Relaxed structures from a DFT study of Zn on Al's site next to Zr on Al's site in Al2O3 (R-3c)

They can include metastable forms and reference structures, such as a clean host or a free molecule. Learned potentials proposed many of the starting structures, and made any amorphous part.

A periodic cell (Al74O114ZnZr), relaxed in DD-r2SCAN (32.2% exact exchange):
190
Lattice="4.7188 10.8976 -4.2966 7.0782 -9.5354 -4.2966 -11.797 -1.3622 -4.2966" pbc="T T T"
O -0.73 -1.476 -11.818
O 1.638 0.112 -11.814
O -0.906 1.363 -11.814
Al 0 -0.008 -10.995
Al -0.004 -2.734 -10.511
Al -2.361 1.365 -10.509
Al 2.359 1.362 -10.513
O -1.639 -5.335 -9.661
O -3.806 -4.081 -9.664
O 0.909 -4.092 -9.666
O -1.638 -2.837 -9.67
O 3.079 -2.844 -9.673
O -3.991 -1.255 -9.676
O 0.711 -1.263 -9.693
O 5.45 -1.257 -9.675
O -1.455 -0.005 -9.675
O 3.268 0.001 -9.653
O 5.456 1.247 -9.693
O -3.987 1.253 -9.662
O 0.726 1.255 -9.653
O -1.644 2.841 -9.673
O 3.083 2.83 -9.653
O -3.802 4.089 -9.66
O 0.91 4.102 -9.693
O -1.639 5.345 -9.666
Al 2.346 -1.396 -8.853
Al 4.754 2.73 -8.853
Al -0.023 2.753 -8.853
Al -0.005 -5.453 -8.832
Al -4.721 -5.441 -8.826
Al -2.374 -1.376 -8.832
Al 7.096 -1.368 -8.832
Al -4.7 2.727 -8.815
Al -2.361 6.816 -8.832
Al -4.718 -8.165 -8.355
Al -2.36 -4.09 -8.359
Al 2.353 -4.11 -8.355
Al -4.719 -0.003 -8.352
Al -0.059 -0.016 -8.392
Al 4.762 -0.043 -8.392
Al 9.44 0.001 -8.359
Al -2.377 4.103 -8.355
Al 2.374 4.145 -8.392
Al -4.727 8.169 -8.355
O 1.557 -0.247 -7.566
O 4.153 1.472 -7.566
O 1.366 2.861 -7.566
O -0.917 -9.535 -7.517
O -3.082 -8.286 -7.517
O -5.445 -6.699 -7.512
O -0.726 -6.708 -7.518
O 1.441 -5.461 -7.518
O -3.273 -5.442 -7.521
O -5.442 -4.202 -7.516
O -0.725 -4.205 -7.52
O 3.989 -4.197 -7.515
O 1.632 -2.664 -7.512
O -3.079 -2.621 -7.521
O 6.357 -2.613 -7.522
O -5.59 -1.39 -7.524
O -0.93 -1.372 -7.528
O 3.8 -1.381 -7.538
O 8.527 -1.356 -7.521
O -3.083 -0.113 -7.522
O 6.372 -0.12 -7.528
O -5.423 1.481 -7.515
O -0.737 1.486 -7.538
O 8.722 1.474 -7.52
O -3.27 2.73 -7.515
O 6.209 2.745 -7.512
O -5.437 3.98 -7.511
O -0.764 4.004 -7.512
O 4.014 3.981 -7.538
O 8.727 3.979 -7.518
O -7.798 5.561 -7.516
O -3.091 5.568 -7.518
O 1.636 5.578 -7.528
O -5.633 6.807 -7.512
O -0.92 6.816 -7.52
O -3.087 8.069 -7.518
Al -7.075 -6.808 -6.68
Al -2.367 -6.808 -6.699
Al 2.36 -6.816 -6.68
Al -4.708 -2.732 -6.683
Al -0.017 -2.734 -6.684
Al 4.731 -2.731 -6.681
Al 9.438 -2.711 -6.683
Al -7.057 1.373 -6.675
Al -2.372 1.354 -6.681
Zr 2.359 1.362 -6.67
Al 7.094 1.352 -6.684
Al -4.724 5.45 -6.68
Al 0 5.467 -6.684
Al 4.718 5.463 -6.681
Al -2.353 9.54 -6.699
Al 2.369 -9.535 -6.214
Al -4.725 -5.441 -6.214
Al 0.003 -5.45 -6.212
Al 4.714 -5.447 -6.2
Al 2.356 -1.475 -6.196
Al -7.056 -1.358 -6.196
Al -2.363 -1.361 -6.207
Al 7.078 -1.366 -6.207
Al -9.453 2.741 -6.196
Al -4.715 2.727 -6.2
Al -0.096 2.783 -6.196
Al 4.817 2.777 -6.196
Al -2.362 6.808 -6.212
Al 2.362 6.813 -6.207
Al 7.078 6.805 -6.2
O 3.088 -8.065 -5.369
O 0.923 -6.809 -5.377
O 5.63 -6.807 -5.365
O 3.083 -5.564 -5.364
O -1.637 -5.549 -5.379
O -8.717 -3.981 -5.365
O -3.997 -3.975 -5.373
O 0.718 -3.985 -5.366
O 5.444 -3.98 -5.368
O 3.281 -2.772 -5.364
O -6.16 -2.725 -5.364
O -1.451 -2.728 -5.38
O -8.718 -1.471 -5.377
O -3.991 -1.475 -5.367
O 0.712 -1.487 -5.376
O 5.446 -1.483 -5.37
O 3.123 -0.036 -5.375
O -1.649 0.111 -5.37
O -8.525 1.359 -5.378
O -3.81 1.361 -5.368
O 0.767 1.399 -5.375
O 5.65 1.36 -5.376
O -6.351 2.614 -5.365
O -1.682 2.63 -5.364
O 3.187 2.722 -5.375
O -4.001 4.198 -5.364
O 0.715 4.213 -5.376
O 5.478 4.228 -5.364
O -1.452 5.456 -5.366
O 3.28 5.458 -5.37
O 0.722 6.706 -5.38
O 5.442 6.705 -5.368
O 3.077 8.28 -5.367
O 0.915 9.535 -5.373
O 7.791 -5.546 -5.34
O -6.339 0.111 -5.34
Al 4.724 -8.175 -4.535
Al -2.365 -4.068 -4.536
Al 2.351 -4.105 -4.519
Al -9.438 0 -4.541
Al -4.711 -0.002 -4.53
Al -0.014 -0.005 -4.508
Al 4.729 -0.01 -4.508
Al -2.372 4.102 -4.519
Al 2.362 4.1 -4.508
Al 4.713 8.167 -4.53
Al 2.382 -6.805 -4.058
Al -4.721 -2.723 -4.062
Al -0.003 -2.723 -4.056
Al 4.718 -2.731 -4.052
Al -7.071 1.357 -4.058
Al -2.365 1.366 -4.052
Al 0.002 5.45 -4.056
Al 4.724 5.451 -4.052
Zn 2.359 1.362 -3.773
O 1.639 -5.345 -3.219
O -0.917 -4.085 -3.226
O 3.805 -4.094 -3.214
O 1.634 -2.856 -3.218
O -3.09 -2.835 -3.224
O -5.436 -1.256 -3.224
O -0.768 -1.276 -3.227
O 4.004 -1.268 -3.204
O 1.35 -0.128 -3.184
O -3.278 0.002 -3.219
O 4.154 1.233 -3.184
O -5.438 1.253 -3.216
O -0.742 1.252 -3.204
O -3.089 2.837 -3.214
O 1.573 2.981 -3.184
O -0.931 4.099 -3.218
O 3.814 4.102 -3.204
O 1.638 5.389 -3.227
Al -2.372 -1.368 -2.386
Al 2.358 -1.387 -2.378
Al -0.021 2.737 -2.378
Al -0.008 -0.022 -1.899
O -1.64 -0.115 -1.068
O 0.725 1.473 -1.081
O 0.906 -1.378 -1.044

A periodic cell (Al74O114ZnZr, charge -1, net moment 1 μB), relaxed in DD-r2SCAN (32.2% exact exchange):
190
Lattice="4.7188 10.8976 -4.2966 7.0782 -9.5354 -4.2966 -11.797 -1.3622 -4.2966" pbc="T T T"
O -0.728 -1.477 -11.795
O 1.636 0.11 -11.803
O -0.913 1.363 -11.808
Al -0.002 -0.002 -10.972
Al 0.002 -2.727 -10.494
Al -2.36 1.363 -10.501
Al 2.361 1.363 -10.503
O -1.641 -5.334 -9.666
O -3.807 -4.077 -9.661
O 0.91 -4.095 -9.668
O -1.635 -2.831 -9.66
O 3.082 -2.835 -9.678
O -3.992 -1.256 -9.683
O 0.72 -1.252 -9.661
O 5.44 -1.25 -9.669
O -1.444 0.001 -9.666
O 3.269 -0.002 -9.665
O 0.722 1.248 -9.672
O 5.441 1.247 -9.67
O -3.995 1.255 -9.673
O -1.632 2.837 -9.669
O 3.089 2.839 -9.686
O -3.8 4.083 -9.664
O 0.91 4.096 -9.692
O -1.639 5.342 -9.667
Al 0.017 2.729 -8.856
Al -0.007 -5.45 -8.831
Al -4.719 -5.442 -8.825
Al -2.366 -1.354 -8.835
Al 2.354 -1.368 -8.833
Al 7.076 -1.354 -8.828
Al -4.715 2.721 -8.829
Al 4.717 2.72 -8.836
Al -2.36 6.81 -8.826
Al -2.359 -4.087 -8.36
Al 2.362 -4.099 -8.366
Al -4.739 -0.011 -8.364
Al 4.715 -0.001 -8.357
Al -2.363 4.092 -8.364
Al 2.372 4.1 -8.372
Al -4.717 -8.168 -8.345
Al 0.001 0.007 -8.347
Al 9.439 0 -8.346
Al -4.726 8.171 -8.335
O 1.648 -2.638 -7.557
O -3.108 -0.114 -7.56
O 1.449 2.759 -7.592
O 4.02 3.994 -7.558
O -0.916 -9.536 -7.513
O -3.082 -8.284 -7.516
O -5.442 -6.699 -7.508
O -0.728 -6.706 -7.524
O 1.443 -5.46 -7.527
O -3.272 -5.442 -7.521
O -5.443 -4.205 -7.519
O -0.724 -4.207 -7.524
O 3.993 -4.196 -7.522
O -3.08 -2.622 -7.518
O 6.359 -2.611 -7.522
O -5.596 -1.396 -7.527
O -0.912 -1.36 -7.501
O 3.816 -1.384 -7.542
O 8.52 -1.351 -7.512
O 1.627 -0.109 -7.499
O 6.352 -0.11 -7.524
O -5.43 1.484 -7.523
O -0.748 1.481 -7.526
O 4.01 1.479 -7.541
O 8.717 1.473 -7.515
O -3.276 2.737 -7.523
O 6.176 2.72 -7.522
O -5.445 3.981 -7.517
O -0.728 4.01 -7.535
O 8.716 3.974 -7.514
O -7.797 5.557 -7.509
O -3.082 5.559 -7.521
O 1.636 5.569 -7.528
O -5.632 6.805 -7.498
O -0.918 6.82 -7.522
O -3.085 8.059 -7.51
Al -7.076 -6.813 -6.685
Al -2.367 -6.81 -6.69
Al 2.353 -6.812 -6.679
Al 0.02 -2.76 -6.689
Al -4.722 -2.737 -6.684
Al 4.734 -2.735 -6.685
Al 9.436 -2.711 -6.683
Al -7.06 1.371 -6.675
Al -2.408 1.359 -6.695
Al 7.082 1.357 -6.683
Al 4.72 5.441 -6.68
Al -4.717 5.451 -6.682
Al 0.005 5.486 -6.683
Al -2.36 9.535 -6.681
Al 2.401 1.418 -6.644
Al -0.026 2.822 -6.276
Al 2.356 -9.534 -6.205
Al -0.005 -5.479 -6.208
Al -4.723 -5.448 -6.211
Al 4.71 -5.443 -6.203
Al -7.054 -1.358 -6.201
Al -2.392 -1.389 -6.225
Al 2.411 -1.395 -6.233
Al 7.074 -1.361 -6.206
Al -9.455 2.739 -6.216
Al -4.737 2.745 -6.208
Al 4.749 2.738 -6.218
Al -2.364 6.815 -6.205
Al 2.363 6.809 -6.2
Al 7.075 6.791 -6.205
O 0.975 1.595 -5.519
O 3.089 -8.066 -5.367
O 0.921 -6.831 -5.379
O -1.646 -5.559 -5.381
O 3.081 -5.567 -5.367
O 0.716 -4.063 -5.355
O -8.713 -3.998 -5.358
O -3.998 -3.98 -5.373
O 5.451 -3.979 -5.372
O 3.3 -2.758 -5.379
O -6.168 -2.735 -5.368
O -1.445 -2.732 -5.37
O 0.829 -1.7 -5.412
O -4.019 -1.487 -5.37
O 5.443 -1.476 -5.374
O -1.88 0.12 -5.412
O 3.102 0.072 -5.429
O -8.529 1.357 -5.379
O -3.868 1.409 -5.357
O 5.645 1.357 -5.38
O -6.369 2.621 -5.372
O -1.641 2.62 -5.373
O 3.149 2.7 -5.446
O -3.995 4.206 -5.374
O 5.46 4.206 -5.375
O 0.716 4.251 -5.392
O -1.451 5.46 -5.373
O 3.276 5.453 -5.369
O 0.718 6.725 -5.379
O 5.441 6.695 -5.362
O 0.91 9.539 -5.366
O 5.622 -6.786 -5.339
O 7.793 -5.543 -5.341
O -8.688 -1.487 -5.337
O -6.343 0.113 -5.338
O 3.069 8.269 -5.342
Zr 0.067 0.088 -4.672
Al 2.358 4.061 -4.553
Al 4.724 -8.173 -4.53
Al -2.363 -4.085 -4.533
Al 2.358 -4.099 -4.534
Al -9.435 -0.006 -4.536
Al -4.718 0.003 -4.53
Al 4.694 0.006 -4.538
Al -2.356 4.095 -4.53
Al 4.712 8.157 -4.516
Al 2.364 -6.818 -4.058
Al -4.723 -2.719 -4.062
Al 4.718 -2.727 -4.064
Al -7.078 1.355 -4.058
Al 4.711 5.441 -4.06
Al 0.011 5.456 -4.059
Al 0.008 -2.769 -4.047
Al -2.406 1.378 -4.049
Zn 2.404 1.386 -3.855
O 1.646 -5.357 -3.211
O -0.919 -4.102 -3.216
O 3.812 -4.096 -3.223
O 1.644 -2.874 -3.203
O -3.09 -2.837 -3.221
O -5.446 -1.257 -3.217
O -0.747 -1.328 -3.164
O 4.002 -1.267 -3.217
O -3.292 -0.002 -3.21
O 4.164 1.233 -3.178
O -5.449 1.252 -3.207
O -3.101 2.851 -3.219
O 1.563 2.972 -3.19
O -0.93 4.107 -3.218
O 3.805 4.084 -3.22
O 1.64 5.389 -3.228
O 1.449 -0.102 -3.057
O -0.818 1.302 -3.118
Al -2.371 -1.372 -2.371
Al -0.025 2.752 -2.357
Al 2.389 -1.41 -2.343
Al 0.01 -0.028 -1.87
O 0.718 1.48 -1.053
O 0.913 -1.391 -1.009
O -1.637 -0.122 -1.049

A periodic cell (Al74O114ZnZr, charge +1, net moment 1 μB), relaxed in r2SCAN:
190
Lattice="4.7594 10.9914 -4.332 7.1392 -9.6175 -4.332 -11.8986 -1.3739 -4.332" pbc="T T T"
O -0.733 -1.488 -11.909
O 1.63 0.095 -11.916
O -0.922 1.376 -11.904
Al -0.01 -0.005 -11.069
Al -0.002 -2.747 -10.589
Al -2.379 1.378 -10.583
Al 2.369 1.37 -10.572
O -1.652 -5.372 -9.751
O 0.922 -4.12 -9.75
O -1.652 -2.854 -9.758
O 3.114 2.86 -9.757
O -3.841 4.122 -9.753
O -3.84 -4.12 -9.747
O 3.106 -2.854 -9.748
O -4.032 -1.261 -9.746
O 0.724 -1.264 -9.745
O 5.48 -1.276 -9.735
O -1.465 0.002 -9.738
O 3.295 -0.007 -9.731
O -4.03 1.258 -9.745
O 0.724 1.261 -9.746
O 5.483 1.256 -9.745
O -1.649 2.861 -9.744
O 0.919 4.114 -9.746
O -1.66 5.384 -9.746
Al -4.763 -5.489 -8.902
Al -0.006 -5.483 -8.892
Al -2.382 -1.381 -8.922
Al 2.375 -1.378 -8.902
Al 7.136 -1.38 -8.898
Al -4.755 2.745 -8.931
Al 0 2.748 -8.904
Al 4.757 2.753 -8.905
Al -2.397 6.863 -8.905
Al -4.757 -8.241 -8.41
Al -2.374 -4.125 -8.425
Al 2.381 -4.121 -8.424
Al -4.763 -0.006 -8.438
Al 0.005 0.001 -8.428
Al 4.754 -0.003 -8.407
Al 9.52 0.001 -8.411
Al -2.374 4.129 -8.43
Al 2.381 4.128 -8.415
Al -4.768 8.235 -8.427
O -0.984 -9.725 -7.567
O -3.101 -8.355 -7.581
O -5.493 -6.761 -7.576
O -3.322 -5.484 -7.577
O 1.459 -5.495 -7.585
O -5.505 -4.243 -7.584
O -0.725 -4.187 -7.588
O 4.033 -4.232 -7.582
O -3.1 -2.64 -7.601
O 1.658 -2.636 -7.583
O 6.41 -2.636 -7.577
O -5.675 -1.391 -7.582
O -0.916 -1.368 -7.582
O 3.837 -1.377 -7.577
O 8.593 -1.37 -7.579
O 1.648 -0.112 -7.585
O 6.408 -0.111 -7.58
O -5.484 1.475 -7.565
O -0.717 1.486 -7.583
O 4.031 1.486 -7.582
O 8.791 1.485 -7.574
O 1.462 2.747 -7.583
O 6.216 2.746 -7.579
O -3.297 2.761 -7.603
O -5.489 4.025 -7.592
O -0.726 4.007 -7.579
O 4.03 4.009 -7.578
O 8.79 4.011 -7.57
O -7.87 5.608 -7.585
O -3.115 5.603 -7.582
O 1.646 5.605 -7.566
O -0.934 6.84 -7.569
O -5.688 6.872 -7.583
O -3.114 8.115 -7.581
O -0.801 -6.612 -7.545
O -3.125 -0.103 -7.546
Al -4.751 -2.792 -6.767
Al -7.182 1.374 -6.767
Al -2.346 1.406 -6.758
Al -7.145 -6.869 -6.741
Al -2.405 -6.85 -6.725
Al 2.391 -6.822 -6.698
Al 0.02 -2.748 -6.742
Al 4.758 -2.748 -6.743
Al 9.519 -2.731 -6.742
Al 2.382 1.369 -6.75
Al 7.139 1.373 -6.745
Al -4.762 5.523 -6.739
Al 0.002 5.482 -6.726
Al 4.757 5.497 -6.743
Al -2.39 9.576 -6.704
Al -4.772 -5.515 -6.254
Al -7.209 -1.451 -6.325
Al -2.314 -1.396 -6.294
Al 2.381 -1.378 -6.26
Al 7.136 -1.376 -6.254
Al 4.755 2.749 -6.259
Al -9.549 2.8 -6.271
Al -4.757 2.827 -6.313
Al 0.023 2.754 -6.254
Al 2.377 6.864 -6.251
Al 7.134 6.864 -6.258
Al 2.394 -9.613 -6.188
Al -0.023 -5.479 -6.244
Al 4.772 -5.488 -6.249
Al -2.382 6.853 -6.249
O -6.578 0.053 -5.547
O -8.685 1.368 -5.478
O -6.41 2.659 -5.466
O 3.117 -8.123 -5.384
O 0.919 -6.857 -5.407
O 5.684 -6.868 -5.408
O -1.664 -5.598 -5.385
O 3.116 -5.601 -5.408
O 7.861 -5.598 -5.412
O -4.041 -4.052 -5.404
O -8.798 -4.017 -5.419
O 0.733 -4.01 -5.415
O 5.488 -4.007 -5.413
O -1.444 -2.755 -5.414
O 3.298 -2.752 -5.417
O -6.213 -2.748 -5.412
O -3.941 -1.628 -5.444
O -8.822 -1.508 -5.431
O 0.729 -1.486 -5.42
O 5.484 -1.485 -5.417
O -1.665 0.119 -5.406
O 3.103 0.106 -5.434
O 0.921 1.369 -5.415
O 5.683 1.375 -5.42
O -3.758 1.538 -5.441
O 3.102 2.636 -5.424
O -1.608 2.654 -5.402
O 0.738 4.233 -5.406
O 5.488 4.228 -5.412
O -4.023 4.256 -5.422
O -1.453 5.492 -5.408
O 3.303 5.496 -5.417
O 0.726 6.758 -5.41
O 5.486 6.756 -5.415
O 3.104 8.352 -5.412
O 0.926 9.615 -5.404
Zr -4.807 0.011 -4.73
Al 4.771 -8.241 -4.56
Al -2.378 -4.123 -4.566
Al 2.377 -4.122 -4.572
Al -9.538 -0.027 -4.567
Al 0.005 -0.011 -4.572
Al 4.75 0.004 -4.606
Al -2.375 4.132 -4.57
Al 2.389 4.124 -4.584
Al 4.752 8.239 -4.574
Al 2.38 -6.87 -4.07
Al -4.76 -2.839 -4.068
Al -0.004 -2.754 -4.092
Al 4.749 -2.758 -4.102
Al -2.309 1.418 -4.058
Al 2.366 1.365 -4.11
Al 0.001 5.498 -4.083
Al 4.754 5.502 -4.099
Zn -7.216 1.419 -3.967
O 3.832 -4.124 -3.251
O 1.641 -2.868 -3.252
O -0.73 -1.263 -3.251
O 4.007 -1.28 -3.263
O 1.452 -0.007 -3.256
O 4.007 1.25 -3.301
O 3.827 4.13 -3.262
O 1.648 -5.386 -3.246
O -0.925 -4.12 -3.244
O -3.111 -2.864 -3.243
O -5.486 -1.326 -3.205
O -3.243 0.031 -3.203
O -5.444 1.281 -3.153
O -0.702 1.268 -3.235
O -3.099 2.869 -3.238
O 1.651 2.858 -3.245
O -0.914 4.125 -3.238
O 1.65 5.394 -3.248
Al -2.363 -1.385 -2.388
Al 2.345 -1.391 -2.413
Al 0.005 2.754 -2.387
Al -0.001 -0.001 -1.917
O 0.907 -1.385 -1.088
O -1.643 -0.114 -1.067
O 0.723 1.484 -1.075

A periodic cell (Al74O114ZnZr), relaxed in r2SCAN:
190
Lattice="4.7594 10.9914 -4.332 7.1392 -9.6175 -4.332 -11.8986 -1.3739 -4.332" pbc="T T T"
O -0.736 -1.488 -11.915
O 1.652 0.113 -11.912
O -0.915 1.374 -11.912
Al 0 -0.008 -11.088
Al -0.004 -2.757 -10.595
Al -2.381 1.377 -10.593
Al 2.379 1.374 -10.596
O 3.105 -2.869 -9.753
O -4.026 -1.265 -9.756
O 0.717 -1.273 -9.772
O 5.496 -1.268 -9.754
O -1.467 -0.005 -9.754
O 5.502 1.258 -9.772
O -1.658 2.866 -9.753
O 0.918 4.136 -9.772
O -1.653 -5.38 -9.74
O -3.839 -4.116 -9.744
O 0.917 -4.127 -9.745
O -1.652 -2.861 -9.75
O 3.297 0 -9.735
O -4.021 1.263 -9.742
O 0.731 1.266 -9.735
O 3.11 2.855 -9.735
O -3.834 4.125 -9.74
O -1.653 5.391 -9.745
Al -4.762 -5.488 -8.901
Al -0.005 -5.5 -8.907
Al -2.393 -1.387 -8.907
Al 2.366 -1.407 -8.928
Al 7.157 -1.379 -8.907
Al -4.74 2.75 -8.89
Al -0.022 2.775 -8.928
Al 4.794 2.753 -8.928
Al -2.381 6.875 -8.907
Al -0.057 -0.014 -8.459
Al 4.8 -0.042 -8.459
Al 2.395 4.178 -8.459
Al -4.759 -8.235 -8.421
Al -2.38 -4.125 -8.425
Al 2.373 -4.144 -8.422
Al -4.76 -0.003 -8.419
Al 9.521 0.001 -8.425
Al -2.397 4.138 -8.422
Al -4.768 8.24 -8.421
O -0.925 -9.618 -7.58
O -3.108 -8.358 -7.58
O -5.492 -6.756 -7.574
O -0.732 -6.765 -7.58
O -3.301 -5.489 -7.583
O 1.454 -5.508 -7.58
O -5.488 -4.238 -7.578
O -0.732 -4.24 -7.582
O 4.023 -4.234 -7.577
O 1.646 -2.685 -7.574
O -3.105 -2.643 -7.583
O 6.412 -2.636 -7.584
O -5.639 -1.401 -7.586
O -0.938 -1.383 -7.589
O 3.833 -1.394 -7.601
O 8.6 -1.368 -7.583
O 1.574 -0.245 -7.63
O -3.109 -0.115 -7.584
O 6.425 -0.121 -7.589
O -5.47 1.494 -7.577
O -0.745 1.499 -7.601
O 4.184 1.486 -7.63
O 8.797 1.487 -7.582
O -3.298 2.754 -7.577
O 6.261 2.768 -7.574
O 1.38 2.88 -7.63
O -5.484 4.014 -7.573
O -0.769 4.038 -7.574
O 4.05 4.017 -7.601
O 8.802 4.013 -7.58
O -7.865 5.609 -7.578
O -3.117 5.616 -7.58
O 1.65 5.625 -7.589
O -5.682 6.865 -7.574
O -0.927 6.875 -7.582
O -3.114 8.138 -7.58
Al -2.387 -6.867 -6.756
Al -2.374 9.622 -6.756
Al -7.136 -6.867 -6.737
Al 2.38 -6.874 -6.737
Al -4.748 -2.756 -6.74
Al -0.017 -2.757 -6.741
Al 4.772 -2.755 -6.739
Al 9.519 -2.734 -6.74
Al -7.118 1.387 -6.732
Al -2.393 1.366 -6.739
Zr 2.379 1.374 -6.711
Al 7.154 1.363 -6.741
Al -4.764 5.497 -6.737
Al 0.001 5.514 -6.741
Al 4.758 5.51 -6.739
Al 2.389 -9.617 -6.263
Al -4.765 -5.488 -6.263
Al 0.003 -5.497 -6.261
Al -2.383 -1.372 -6.256
Al 7.139 -1.378 -6.256
Al -2.383 6.867 -6.261
Al 2.382 6.871 -6.256
Al 4.754 -5.494 -6.249
Al 2.377 -1.486 -6.246
Al -7.117 -1.37 -6.244
Al -9.534 2.765 -6.244
Al -4.755 2.751 -6.249
Al -0.096 2.806 -6.246
Al 4.857 2.801 -6.246
Al 7.139 6.864 -6.249
O 3.115 -8.134 -5.413
O 0.931 -6.868 -5.421
O 5.678 -6.866 -5.409
O -1.651 -5.598 -5.422
O 3.109 -5.613 -5.408
O 7.858 -5.594 -5.385
O -8.792 -4.015 -5.409
O -4.032 -4.009 -5.418
O 0.725 -4.02 -5.41
O 5.491 -4.014 -5.413
O -1.463 -2.751 -5.424
O 3.31 -2.795 -5.408
O -6.213 -2.749 -5.408
O -8.793 -1.484 -5.422
O -4.026 -1.488 -5.412
O 0.718 -1.499 -5.42
O 5.493 -1.496 -5.414
O 3.152 -0.04 -5.418
O -6.394 0.113 -5.385
O -1.663 0.112 -5.414
O -8.598 1.371 -5.422
O -3.842 1.372 -5.413
O 0.769 1.411 -5.418
O 5.698 1.372 -5.42
O -6.406 2.637 -5.409
O -1.696 2.653 -5.408
O 3.217 2.75 -5.418
O -4.036 4.235 -5.408
O 0.722 4.248 -5.42
O 5.525 4.264 -5.408
O -1.464 5.503 -5.41
O 3.308 5.505 -5.414
O 0.728 6.764 -5.424
O 5.489 6.762 -5.413
O 3.104 8.351 -5.412
O 0.923 9.617 -5.418
Al 4.764 -8.246 -4.575
Al -2.385 -4.104 -4.575
Al 2.372 -4.14 -4.558
Al -9.519 0 -4.58
Al -4.752 -0.002 -4.569
Al -2.392 4.137 -4.558
Al 4.753 8.238 -4.569
Al -0.014 -0.005 -4.547
Al 4.769 -0.01 -4.547
Al 2.382 4.135 -4.547
Al 2.402 -6.864 -4.09
Al 4.759 -2.755 -4.084
Al -4.762 -2.747 -4.093
Al -0.003 -2.747 -4.088
Al -7.132 1.368 -4.089
Al -2.386 1.377 -4.084
Al 0.002 5.497 -4.087
Al 4.765 5.498 -4.084
Zn 2.379 1.374 -3.786
O -0.925 -4.12 -3.252
O -3.117 -2.86 -3.251
O -5.483 -1.267 -3.251
O -0.774 -1.287 -3.254
O 1.652 5.435 -3.254
O 1.654 -5.391 -3.245
O 3.838 -4.129 -3.241
O 1.649 -2.88 -3.245
O 4.039 -1.279 -3.229
O 1.361 -0.129 -3.212
O -3.306 0.002 -3.246
O 4.19 1.244 -3.212
O -5.485 1.264 -3.242
O -0.748 1.262 -3.229
O -3.115 2.861 -3.241
O 1.587 3.007 -3.212
O -0.939 4.133 -3.245
O 3.847 4.138 -3.229
Al -2.392 -1.381 -2.408
Al 2.38 -1.4 -2.4
Al -0.023 2.76 -2.4
Al -0.008 -0.022 -1.912
O 0.914 -1.389 -1.053
O -1.654 -0.116 -1.076
O 0.731 1.486 -1.09
